First-principles data

* BiAuSr in F$\bar{4}$3m: r²SCAN Poisson's ratio (Voigt–Reuss–Hill average) 0.340, longitudinal wave velocity of the polycrystalline aggregate 2.854 km/s, transverse acoustic velocity v$_T$ in polycrystalline form 1.406 km/s, elastic Debye temperature θ$_D$ 150.8 K
* Pb$_8$Se$_3$Te$_5$ in P2/m: PET-MAD-S 1.6 (machine-learned potential) heat of formation -0.6 eV per atom
* CuSiO$_3$ in Pmma: HSE06+D3(BJ) (remark: not the ground state) computed HOMO-LUMO gap 3.804 eV, largest local magnetic moment (spin contribution) 0.752 Bohr magnetons
* Cr$_2$Te$_2$BrI in Pmm2, atomically thin sheet, 1 ML: rVV10 density of states within about 0.2 eV of the Fermi energy 0.223 states/eV per atom, spin polarization near E$_F$ 74.32 %, largest local magnetic moment (spin contribution) 3.090 Bohr magnetons
* MnLaSbO$_6$ in P312: PBEsol compression modulus 148 GPa
* AgPt$_2$Te$_3$ in P$\bar{3}$m1, (0001) facet, film thickness 10.3 Å: MS-PBEl density of states within about 0.2 eV of the Fermi energy 0.237 states/eV per atom
* AgMgCa$_4$ in P4/mmm, Mg$_\text{Ca}^{×}$ defect (4-fold site), 24-atom cell, chemical potentials of the pure elements: r²SCAN ΔE$_f$ 0.2 eV
* Au6In in R-3: PBEsol cell parameter a 12.23 Å, D$_{calc}$ 17.43 g/cc, nearest-neighbor distance averaged over all atoms 2.813 Å, avg. distance from In to its 8 NNs 2.888 Å
* GaAgSc in P6$_3$/mmc, (11$\bar{2}$0) facet, film thickness 6.7 Å: HSE06 density of states within about 0.2 eV of the Fermi energy 0.616 states/eV per atom
* MoPtPd, (110) film, about 11 Å thick (on the ordered crystal's own axes): PBEsol density of states within about 0.2 eV of the Fermi energy 0.871 states/eV per atom
* Al$_2$Ga$_4$P$_3$Sb$_3$ in P3m1, Pb$_\text{Ga}$ defect (site 2 of 4), 1-in-12 replacement: optB88-vdW (remark: doubtful: it includes the strain energy of another functional's geometry) substitution energy E$_{sub}$ 1.7 eV
* Ga$_2$TeS, Vac$_\text{Ga}^{×}$ defect (next to 1 Ga and 3 S) in a sheet, 48-atom supercell: TM computed largest E$_g$ near the Fermi energy 0.987 eV, computed HOMO-LUMO gap 0.000 eV
* TaTi$_3$C$_2$N$_2$ in R$\bar{3}$m, Zr$_\text{Ta}$ defect, 1-in-4 replacement: r2SCAN+SOC substitution energy E$_{sub}$ -0.1 eV
* Al$_2$InScN$_4$ in R$\bar{3}$m: r2SCAN+D3(BJ) heat of formation -1.2 eV per atom
* AlCuSe$_2$ in R3m, (11$\bar{2}$0) facet, film thickness 11.9 Å: HSE06 VBM depth below vacuum 5.5 eV
* YLaCa$_2$ in P4mm, (110) facet, film thickness 10.5 Å: PBEsol computed VBM–CBM gap 0.0 eV
* NiRhMo$_2$ in Pmmm, (110) facet, film thickness 6.6 Å: PBEsol density of states within about 0.2 eV of the Fermi energy 1.162 states/eV per atom
* Al$_5$Ni$_2$PtCo$_2$, (101) slab, about 8 Å thick, orientation given in the ordered crystal's axes, with silicon in place of the outermost aluminum: HSEsol (remark: doubtful) work function Φ 4.5 eV
* Ta2MoCo in P4/mmm, (110) surface, 4.5 Å film: vdW-DF-C09 density of states within about 0.2 eV of the Fermi energy 0.893 states/eV per atom
* AlPu$_3$ in P4mm, Sn$_\text{Al}$ defect, 1-in-8 replacement: r²SCAN density of states within about 0.4 eV of the Fermi energy 1.519 states/eV per atom, spin polarization near E$_F$ 1.21 %, total spin magnetic moment of the cell 0.371 Bohr magnetons, largest local magnetic moment (spin contribution) 4.601 Bohr magnetons
* TiMoTaC3 in C2/m: r²SCAN computed VBM–CBM gap 0.0 eV
* OI-HfO$_2$, (010) facet, film thickness 15.0 Å: N12 computed minimum direct band gap 3.966 eV; vs observed: bulk HfO2 (phase not stated): smallest direct gap = 5.9 eV
* Ga$_2$SSe$_2$ in Cm: PET-MAD-S 1.6 (machine-learned potential) Hill shear modulus 21.98 GPa, Young's modulus (Voigt–Reuss–Hill average) 53.97 GPa, Poisson's ratio (Voigt–Reuss–Hill average) 0.228, longitudinal wave velocity of the polycrystalline aggregate 3.721 km/s, transverse acoustic velocity v$_T$ in polycrystalline form 2.209 km/s, elastic Debye temperature θ$_D$ 251.5 K
* KLi2F3 in I4/mmm: HSE06 electron effective mass 0.61 mₑ
* Y4AuGaO in P21/m, neutral Ga-on-Y antisite (next to 1 O), 28-atom cell, from the pure elements: GAM (remark: doubtful: it includes the strain energy of another functional's geometry) ΔE$_f$ 1.1 eV
* MgHg2ZnS4 in R3m, (11-20) surface, 10.1 Å film: HISS computed minimum direct band gap 2.710 eV
* La2Ir5B4 in Fmmm, Ru substituting for Ir (site 2 of 3), 1 in 15: MACE-MPA-0 (machine-learned potential) substitution energy E$_{sub}$ 0.1 eV
* Ag$_2$Cr$_2$SbS$_6$ in C2/m: PBEsol (remark: without LO-TO splitting) ω$_{max}$(Γ) 393 cm^-1
* SrMg2Sn4 in P-1, Ga substituting for Sn (site 4 of 4), 1 in 16: HSEsol density of states within about 0.4 eV of the Fermi energy 0.317 states/eV per atom
* Bi$_2$NiF$_8$, Sn$_\text{Bi}$ defect in a sheet, 1-in-6 replacement: r²SCAN (remark: not the ground state) cell parameter a 3.467 Å, lattice constant b 19.21 Å, thickness excluding van der Waals radii 2.820 Å, doped-site bond distance d$_{avg}$, averaged over the 8 nearest neighbours 2.299 Å, change in the in-plane area per atom -1.146 %
* Ga$_4$In$_4$As$_3$Sb$_5$ in Pmm2: r²SCAN cell parameter a 4.360 Å, lattice constant b 4.374 Å, unit-cell edge length c 24.75 Å
* Ni$_3$PtCo$_3$ in P6$_3$/m: EAM (force field) lowest Γ-point phonon frequency excluding acoustic modes (imaginary reported as negative) 90.57 cm^-1